Crystal & Symmetry & Case & Theory & Remark & Result \\
\hline
elemental ruthenium & P63/mmc & cleavage through a sheet of Ga on Ru sites in the (0001) plane, 3.95 Ga atoms/nm² (1 per 4 primitive surface cells), charge-neutral supercell, cleaved between atomic layers 2.13 Å apart & PBEsol on rescaled r2SCAN geometries & not checked against measurements; may be of another magnetic state & relaxed work of separation (both faces together) 5.23 J/m² \\
NiGa & Pm-3m & cleavage on the (100) plane, cut between atomic planes 1.44 Å apart, with Ga outermost on one side and Ni on the other & r2SCAN meta-GGA & not checked against measurements; r2SCAN probably overstates the clean faces' magnetism & relaxed work of separation (both faces together, in the 1×1 cell) 4.11 J/m²; rigid work of separation (both faces together, unrelaxed) 4.34 J/m²; peak traction (in rigid separation) 24.1 GPa; opening at the peak traction 0.65 Å; rigid work of separation per broken bond 0.37 eV \\
metallic rhodium & Fm-3m & cleavage through a sheet of Sb on Rh sites in the (111) plane, 4.0 Sb atoms/nm² (1 per 4 primitive surface cells), charge-neutral supercell, cleaved between atomic layers 2.19 Å apart & PBEsol on rescaled r2SCAN geometries & not checked against measurements & relaxed work of separation (both faces together) 3.88 J/m² \\
CuZn & Pm-3m & cleavage on the (100) plane, cut between atomic planes 1.46 Å apart, with Zn outermost on one side and Cu on the other & r2SCAN meta-GGA & not checked against measurements & relaxed work of separation (both faces together, in the 1×1 cell) 3.21 J/m²; rigid work of separation (both faces together, unrelaxed) 3.29 J/m²; peak traction (in rigid separation) 18.7 GPa; opening at the peak traction 0.8 Å; rigid work of separation per broken bond 0.29 eV \\